formula & space group & case & experiment & method & remark & result \\
\hline
Co2S6Ta9 & P-62m & nickel-for-cobalt substitution, on 1 of 4 sublattice sites & - & DFT-r2SCAN & - & a 10.20 Å; unit-cell parameter c 3.351 Å; ⟨d_NN⟩ (dopant site, 6-fold coordination) 2.499 Å; volume change per atom -0.082 % \\
OSc2Zr & Cmmm & - & - & DFT-r2SCAN & - & a 4.845 Å; unit cell dimension b 9.114 Å; unit-cell parameter c 3.189 Å; density ρ 4.649 g/cm³; mean nearest-neighbour distance 2.230 Å; shortest interatomic contact 2.166 Å \\
FeRh4 & I4/mmm & nickel-for-iron substitution, on 1 of 5 sublattice sites & - & DFT-r2SCAN & not the ground state & a 2.701 Å; unit-cell parameter c 18.46 Å; ⟨d_NN⟩ (dopant site, 12-fold coordination) 2.609 Å; volume change per atom -0.423 % \\
NiWO4 & P2/c & C substituting for O (next to 2 Ni and 1 W), 1 in 16 & - & DFT-HSE06 & not the ground state & a 4.626 Å; unit cell dimension b 5.698 Å; unit-cell parameter c 4.922 Å; ⟨d_NN⟩ (dopant site, 3-fold coordination) 1.984 Å; volume change per atom 1.071 % \\
HgMgS3Zn & Imm2 & - & - & DFT-HSE06 & - & a 4.000 Å; unit cell dimension b 4.006 Å; unit-cell parameter c 17.04 Å; density ρ 4.701 g/cm³; mean nearest-neighbour distance 2.424 Å; shortest interatomic contact 2.373 Å \\
Sc5ZrN6 & C2/m & - & - & DFT-PBEsol & - & a 5.485 Å; unit cell dimension b 9.499 Å; unit-cell parameter c 5.484 Å; density ρ 4.931 g/cm³; mean nearest-neighbour distance 2.233 Å; interaxial angle β in the conventional cell 109.5 ° \\
Ni2AuGa & P4/mmm & Pb substituting for Ga, 1 in 8 & - & DFT-r2SCAN & - & a 3.852 Å; unit-cell parameter c 3.567 Å; ⟨d_NN⟩ (dopant site, 12-fold coordination) 2.757 Å; volume change per atom 2.413 % \\
Ba2FeGe2O7 & P-421m & - & a = 8.475, c = 5.496 Å (melilite type, X-ray diffraction) & DFT-r2SCAN & - & a 8.510 Å; unit-cell parameter c 5.482 Å \\
LaNiO4Sr & I4mm & silicon-for-nickel substitution, on 1 of 5 sublattice sites & - & DFT-r2SCAN & - & a 3.788 Å; unit-cell parameter c 12.52 Å; ⟨d_NN⟩ (dopant site, 6-fold coordination) 1.829 Å; volume change per atom -0.551 % \\
In5Ti2 & P4/mbm & silver-for-titanium substitution, on 1 of 8 sublattice sites & - & DFT-r2SCAN & - & a 10.01 Å; unit-cell parameter c 3.019 Å; ⟨d_NN⟩ (dopant site, 12-fold coordination) 3.038 Å; volume change per atom 0.699 % \\
MoS2Se2Ta & - & iodine-for-sulfur substitution (next to 2 Mo and 1 Ta) in a sheet, on 1 of 12 sublattice sites & - & DFT-r2SCAN & - & a 3.356 Å; unit cell dimension b 5.811 Å; thickness d from the bottommost to the topmost atom 3.723 Å; ⟨d_NN⟩ (dopant site, 3-fold coordination) 2.827 Å; relative change in area per atom 0.684 % \\
Nb2Cr3Fe & R-3m & - & - & DFT-r2SCAN & - & a 4.806 Å; unit-cell parameter c 12.36 Å \\
tetragonal strontium titanium oxide & - & magnesium-for-titanium substitution, on 1 of 8 sublattice sites & - & DFT-r2SCAN & - & a 5.544 Å; unit-cell parameter c 7.847 Å; ⟨d_NN⟩ (dopant site, 6-fold coordination) 2.034 Å; volume change per atom 1.200 % \\
CdHg3STe3 & Amm2 & antimony-for-sulfur substitution, on 1 of 4 sublattice sites & - & DFT-r2SCAN & - & a 4.548 Å; unit cell dimension b 9.022 Å; unit-cell parameter c 12.97 Å; ⟨d_NN⟩ (dopant site, 4-fold coordination) 2.764 Å; volume change per atom 1.222 % \\
Co5Cu2Ru & P-6m2 & nickel-for-copper substitution, 12.5% Ni doping & - & DFT-PBEsol & - & a 2.507 Å; unit-cell parameter c 16.32 Å; ⟨d_NN⟩ (dopant site, 12-fold coordination) 2.525 Å; volume change per atom -0.374 % \\
stannite Cu2CdSnS4 & I-42m & Pt substituting for Cd, 1 in 4 & - & DFT-r2SCAN & - & a 5.566 Å; unit-cell parameter c 10.78 Å; ⟨d_NN⟩ (dopant site, 4-fold coordination) 2.364 Å; volume change per atom -1.539 % \\